Q: What does r2SCAN give for neutral interstitial Sb ($\mathrm{Sb_{i}}$) in Ga$_{6}$PSb$_{5}$ (P3m1) (36-atom host supercell)?
A: The max. displacement of host atoms is 1.779 angstrom.

Task: estimate the r2SCAN result for neutral interstitial Ni ($\mathrm{Ni_{i}}$) in Ba$_{2}$La$_{2}$NiTe$_{2}$O$_{12}$ (R$\bar{3}$) (38-atom host supercell).
Answer: max. displacement of host atoms 0.335 angstrom

Q: What does r2SCAN give for a neutral H interstitial in YCu6Ge2 (P4/mmm) (36-atom cell)?
A: The max. displacement of host atoms is 0.092 angstrom.

Q: What does r2SCAN give for a neutral C interstitial defect ($\mathrm{C_{i}}$) in intermetallic SrIn$_{6}$Ga$_{2}$ (P4/mmm) (36-atom host supercell)?
A: The max. displacement of host atoms is 0.561 angstrom.

Q: What does r2SCAN give for a neutral C interstitial defect ($\mathrm{C_{i}}$) in indium telluride In$_{3}$Te (R$\bar{3}$m) (28-atom host supercell)?
A: The max. displacement of host atoms is 0.823 angstrom.

Q: What does r2SCAN give for a neutral H interstitial defect ($\mathrm{H_{i}}$) in yttrium indium titanium sulfide Y$_{3}$In$_{3}$TiS$_{8}$ (R$\bar{3}$m) (30-atom host supercell)?
A: The max. displacement of host atoms is 0.382 angstrom.

Task: estimate the r2SCAN result for a neutral Al interstitial in Cd2SnO4 (Pbam) (28-atom cell).
Answer: max. displacement of host atoms 1.067 angstrom

Task: estimate the r²SCAN+rVV10 result for neutral interstitial Sn ($\mathrm{Sn_{i}}$) in ordered Sn$_{0.5}$Ge$_{0.5}$O (P4/nmm) (32-atom host supercell).
Answer: max. displacement of host atoms 0.933 angstrom

Q: What does r2SCAN give for neutral interstitial In ($\mathrm{In_{i}}$) in In$_{2}$Ga$_{2}$PAs$_{3}$ (Fmm2) (32-atom host supercell)?
A: The max. displacement of host atoms is 0.240 angstrom.

Task: estimate the r2SCAN result for a neutral Li interstitial defect ($\mathrm{Li_{i}}$) in Ga$_{5}$AlPSb$_{5}$ (P1) (24-atom host supercell).
Answer: max. displacement of host atoms 0.126 angstrom

Task: estimate the r2SCAN result for a neutral B-site vacancy ($\mathrm{V_{B}}$) in Al$_{2}$BP$_{2}$As (P3m1) (54-atom host supercell).
Answer: max. displacement of host atoms 0.310 angstrom

Task: estimate the r2SCAN result for a neutral Ti-site vacancy ($\mathrm{v_{Ti}}$) in intermetallic TiV$_{2}$Sn (P4$_{2}$/mmc) (32-atom host supercell).
Answer: max. displacement of host atoms 0.262 angstrom

Task: estimate the HSE06 result for a neutral S interstitial in NaAuS2O8 (P21/c) (48-atom cell).
Answer: max. displacement of host atoms 1.116 angstrom

Q: What does PBEsol give for neutral interstitial N ($\mathrm{N_{i}}$) in hafnium chromium nitride Hf$_{5}$CrN$_{6}$ (P2/m) (24-atom host supercell)?
A: The max. displacement of host atoms is 0.673 angstrom.

Task: estimate the r2SCAN result for neutral interstitial O ($\mathrm{O_{i}}$) in magnesium copper oxide MgCu$_{6}$O$_{8}$ (Fm$\bar{3}$m) (30-atom host supercell).
Answer: max. displacement of host atoms 0.211 angstrom

Task: estimate the r2SCAN result for a neutral O interstitial defect ($\mathrm{O_{i}}$) in francium arsenide Fr$_{3}$As (P6$_{3}$/mmc) (24-atom host supercell).
Answer: max. displacement of host atoms 0.440 angstrom